r2SCAN+rVV10 run on (101) surface of α-cristobalite SiO2 with 4.9 Q³ silanols/nm², band of the symmetric N-C stretch of CH3 bonded to N (mixed with the rock of CH3 bonded to N; Si-N stretch of N bonded to two C and Si; the higher in wavenumber of 2 such; one mode per cell) at the reacting site after the step Hf-O-H* + SiH(NMe2)3 → Hf-O-SiH(NMe2)2* + HNMe2 (earlier: HfCl4 binds at O-H and loses Cl as HCl, then H2O replaces the grafted group's Cl with OH, releasing HCl (three times)), 1.6 nm² cell (remark: such values missed their lab check in r2SCAN+rVV10; the product may have lower forms) finished: harmonic wavenumber = 1023 cm-1, harmonic wavenumber with D in place of H = 855 cm-1
r2SCAN run on ZrSi2 (zirconium disilicide) (Cmcm), B_Si, the 4c Si site whose nearest neighbor is Si at 2.60 Å (remark: not checked against measurements) finished: formation energy relative to that of B's most stable site (extreme Si-rich limit, where a native defect costs no energy) = 1.40 eV
HSE06 on r2SCAN+rVV10 geometries run on monolayer of TaOF2 isostructural with NbOI2, relaxed from a polar start (remark: not checked against measurements; it has no polar well; another form is lower than the polar one) finished: valence band maximum relative to the vacuum above (at S) = -6.558 eV, conduction band minimum relative to the vacuum above (at Γ) = -5.119 eV
r2SCAN + defect scattering theory run on CaSi (calcium monosilicide) (Cmcm), nearest-neighbor C_i–v_Ca pair (remark: not checked against measurements; only metastable, as the same atoms are lower as a pair) finished: residual resistivity in the dilute limit (averaged over directions) = 66.1 μΩ cm per at.%, residual resistivity in the dilute limit (along a) = 50.6 μΩ cm per at.%, residual resistivity in the dilute limit (along b) = 103 μΩ cm per at.%, residual resistivity in the dilute limit (along c) = 45.0 μΩ cm per at.%
PBEsol on r2SCAN geometries run on La interstitial in a-GeO2, charge +2, Fermi level at mid-gap, mean over cells' lowest sites (remark: not checked against measurements; a learned potential made the glass; an electronic state is unsure) finished: solution energy (against bulk La) = -5.09 eV, solution energy (against a free La atom) = -9.83 eV
transition-state theory with Eckart tunneling on PW6B95-D3(BJ)//ωB97X-D3(BJ) run on gas-phase protolysis MoO2(acac)2 + CH3CH(CH3)OH → MoO2(CH3CH(CH3)O)(acac) + Hacac, Hacac: acetylacetone (enol), acac: acetylacetonate (remark: the same calculation in ωB97M-V missed its lab check on rates; overstated, as the saddle lies below the reactants) finished: log10 of the rate constant in cm³ molecule⁻¹ s⁻¹ (100 °C, high-pressure limit) = -14.6, log10 of the rate constant in cm³ molecule⁻¹ s⁻¹ (200 °C, high-pressure limit) = -14.9, log10 of the rate constant in cm³ molecule⁻¹ s⁻¹ (300 °C, high-pressure limit) = -15.1, log10 of the rate constant in cm³ molecule⁻¹ s⁻¹ (400 °C, high-pressure limit) = -15.2
LAK ΔSCF on r2SCAN geometries run on amorphous In-Zn oxide (In:Zn = 1:5), O atom (neighbours Zn at 1.88 Å (which has 3 O), Zn at 1.90 Å (4 O), Zn at 1.92 Å (4 O); 3.35 Å from the defect) at an O vacancy (charge 0; the missing O was bonded to 4 Zn; nearest metals Zn at 1.6 Å, Zn at 1.7 Å, Zn at 1.8 Å, Zn at 2.0 Å and Zn at 3.4 Å) (remark: not checked against measurements; a learned potential made the glass) finished: core-level O 1s binding-energy shift (relative to its element's mean in the defect-free film) = -0.54 eV
r2SCAN+rVV10 run on initially clean m-HfO2(-111) with an adsorbed HBr density of 5.3 × 10¹⁴ cm⁻², 1.31 nm² cell (remark: a rebuilt layer, which a real surface needn't reach) finished: mean Bader charge before the modification (surface O bonded to 2 H of the added atoms) = -1.25 e, mean Bader charge after the modification (surface O bonded to 2 H of the added atoms) = -1.24 e
optB88-vdW//rev-vdW-DF2 run on AlHCl2* → AlHCl* + Cl* step on the (101) face of Al/Cu-terminated θ-CuAl2 (remark: this method puts whole depositions too far uphill) finished: reaction energy (each species adsorbed separately) = -0.01 eV
PBEsol ΔSCF on r2SCAN+rVV10 geometries run on beta-Si3N4 (0001) (clean surface), C atom (bonded to 3 H and C; 1.9 Å above the adsorbate-free surface's top heavy atom) of intact adsorbed Si(OEt)4, coverage 0.67 per nm² (remark: not checked against measurements; the surface is metastable, as it has a lower form; partly dissociated, with a bond stretched by over 18%) finished: core-level C 1s binding-energy shift (relative to C bonded to 3 H and C in gaseous Si(OEt)4) = 0.51 eV
HISS run on beta-gallium(III) oxide, P_O, on the O site with 4 Ga neighbours at a mean 2.01 Å, net spin 0 μB at charge +5 and 1 μB at charge +4 (remark: it has rearranged away from the named sites; the same atoms are lower as another defect; one charge is never the lowest (negative U); an unsure charge correction; such values missed their lab check) finished: vertical photoionization energy (electron release from charge +4) = 4.46 eV
HISS run on α-aluminum oxide, In_Al, net spin 1 μB at charge +1 and 0 μB at charge 0 (remark: this method missed its lab check) finished: transition level above valence band (+1/0) = 0.66 eV, transition level below conduction band (+1/0) = 8.79 eV
r2SCAN run on WSi2 (tungsten disilicide) (I4/mmm), C_i, most stable site, C next to 3 Si and 2 W (remark: rough, from a coarse k-mesh) finished: relaxation volume = 9.8 Å³
transition-state theory on RPBE with r2SCAN+rVV10's prefactor run on a single Ti adatom at a B step (with a triangular microfacet) of Os(0001) (remark: the same calculation in r2SCAN+rVV10 missed its lab check on barriers) finished: rate per path of hopping on the terrace (25 °C) = 690000 s⁻¹, rate per path of hopping on the terrace (100 °C) = 1.5e+07 s⁻¹, rate per path of hopping on the terrace (250 °C) = 5.3e+08 s⁻¹, rate per path of hopping on the terrace (400 °C) = 3.8e+09 s⁻¹
r2SCAN run on amorphous In-Ga-Zn oxide (In:Ga:Zn = 3:1:2), Zn atom (bonded to 4 O; 3.56 Å from the defect) at an O vacancy with one H 2.8 Å away (charge -1; as H on metal; the missing O was bonded to 1 In, 1 Ga and 2 Zn; the metals nearest to the vacant site are Ga at 1.5 Å, In at 1.8 Å, Zn at 2.7 Å, Zn at 2.9 Å and Zn at 3.0 Å) (remark: such values missed their lab check; a learned potential made the glass; it may ionize in a larger cell; metals trap two of the electrons, and in HSE06 such forms are almost never as stable as charge +1; the sign means little, as η is near 1) finished: quadrupole coupling C_Q of ⁶⁷Zn = -26.1 MHz, field-gradient asymmetry η = 0.97
r2SCAN run on antipolar orthorhombic (Pbca) Hf0.75Zr0.25O2 with Ga on 6.25% of the cation sites and compensating vacancies on 1.56% of the O sites, stress-free, one quasi-random Hf23Zr7Ga2O63 cell (remark: not checked against measurements) finished: shortest edge of the pseudocubic cell = 5.007 Å, middle edge of the pseudocubic cell = 5.070 Å, longest edge of the pseudocubic cell = 5.219 Å